Computed values

crystal & method & remark & result \\
\hline
crystalline Nb3Pt in contact with ZrO2, with 2 O/nm² at the interface & r²SCAN & a learned potential made the glass & metal work function after separation from the dielectric 4.514 eV; rigid work of separation 3.555 J/m2 \\
crystalline Hf3ZrC4 in contact with HfO2, with 4.5 O/nm² at the interface & r²SCAN & a learned potential made the glass & metal work function after separation from the dielectric 4.664 eV \\
crystalline WYN2 in contact with ZrO2, with 7 O/nm² at the interface & r²SCAN & a learned potential made the glass & metal work function after separation from the dielectric 3.869 eV \\
PdW in contact with Al2O3 & r²SCAN & a learned potential made the glass & metal work function after separation from the dielectric 4.393 eV; rigid work of separation 1.193 J/m2 \\
crystalline Ta3ScN4 in contact with HfO2, with 7 O/nm² at the interface & r²SCAN & a learned potential made the glass & metal work function after separation from the dielectric 5.245 eV \\
Ni3Co in contact with ZrO2 & r²SCAN & a learned potential made the glass & metal work function after separation from the dielectric 4.387 eV; rigid work of separation 1.868 J/m2 \\
crystalline MoVN2 in contact with ZrO2, with 4.5 O/nm² at the interface & r²SCAN & a learned potential made the glass & metal work function after separation from the dielectric 5.930 eV \\
TaW on amorphous Al2O3 & r²SCAN & a learned potential made the glass & metal work function after separation from the dielectric 4.098 eV; rigid work of separation 2.914 J/m2 \\
Tl3Ti in contact with Al2O3 & r²SCAN & a learned potential made the glass & metal work function after separation from the dielectric 3.554 eV; rigid work of separation 0.657 J/m2 \\
AlW in contact with HfO2 & r²SCAN & a learned potential made the glass & metal work function after separation from the dielectric 4.274 eV; rigid work of separation 2.199 J/m2 \\
Zr3Pb in contact with ZrO2 & r²SCAN & a learned potential made the glass & metal work function after separation from the dielectric 3.450 eV; rigid work of separation 2.902 J/m2 \\
crystalline HfMoC2 in contact with ZrO2, with 4.5 O/nm² at the interface & r²SCAN & a learned potential made the glass & metal work function after separation from the dielectric 5.231 eV \\
largely disordered Al3Ni in contact with ZrO2, with 2 O/nm² at the interface & r²SCAN & a learned potential made the glass & metal work function after separation from the dielectric 4.312 eV; rigid work of separation 2.951 J/m2 \\
crystalline V3MoN4 in contact with Al2O3, with 2 O/nm² at the interface & r²SCAN & a learned potential made the glass & metal work function after separation from the dielectric 4.738 eV; rigid work of separation 2.258 J/m2 \\
crystalline AlTi on amorphous Al2O3 with 4.5 O/nm² between them & r²SCAN & a learned potential made the glass & metal work function after separation from the dielectric 4.095 eV; rigid work of separation 1.985 J/m2 \\
crystalline IrNi in contact with ZrO2, with 7 O/nm² at the interface & r²SCAN & a learned potential made the glass & metal work function after separation from the dielectric 6.283 eV; rigid work of separation 1.979 J/m2 \\